DFT results

Formula; Space group; Case; Functional; Remark; Result
(20-1) Pb2O3 surface; P2_1/c, #14; -; r2SCAN+rVV10; -; E_surf 0.70 J/m2
Mg7Zn16BiAs16; C2/m; -; B3LYP; -; total magnetic moment per atom 0.00 Bohr magnetons per atom
(20-1) Ta2NiSi2 surface; C2/m, #12; spin-restricted; r2SCAN meta-GGA; -; WF 4.53 eV
L12 HoAl3; -; face: (0 0 1), rich: Al; r2SCAN meta-GGA; -; "(001) surface energy γ for the lowest-energy termination at the aluminum-rich limit 1.26 J/m2; work function of the energetically preferred (001) termination in the aluminum-rich limit 3.30 eV"
SrLaN4; C2, #5; -; r2SCAN meta-GGA; -; formation enthalpy -0.83 eV per atom
CuAu4Ga; Cmmm, #65; -; r2SCAN meta-GGA; -; formation enthalpy -0.08 eV per atom
PtBe8Sn3Si4As16; I-4, #82; -; r2SCAN meta-GGA; -; formation enthalpy -0.22 eV per atom
Y3NiSi3; Imm2, #44; -; r2SCAN meta-GGA; -; K0 96 GPa
(110) MgZr2Be2 surface; P4/mbm, #127; -; r2SCAN meta-GGA; -; WF 3.68 eV
ilmenite-type ZnTiO3; R-3, #148; sodium interstitial defect; r2SCAN, against HSE06's band edges; -; "depth of the donor charge transition level from the CBM 0.83 eV; ionization energy of the deepest defect level, measured from the nearer band edge 0.83 eV"
Mn3Fe3Ga2; Pmmm, #47; -; r2SCAN meta-GGA; -; "G-modulus 64 GPa; modulus of elasticity 163 GPa"
CaMo2O4; Fd-3m, #227; neutral oxygen vacancy defect, at the O-rich extreme; r2SCAN+U; -; E_form 5.31 eV
Zr3InC2; P63/mmc; (10-10) surface; r2SCAN meta-GGA; -; WF 3.55 eV
La3AlBr3; Pm-3m, #221; -; r2SCAN+rVV10; -; total magnetic moment per atom 0.00 Bohr magnetons per atom
BiRuTe; P2_1/c, #14; -; HSE06 hybrid DFT; -; calculated electronic band gap 0.83 eV
Ho2PtGa8; P4/mmm, #123; -; r2SCAN meta-GGA; 4f moments left out; total magnetic moment per atom 0.00 Bohr magnetons per atom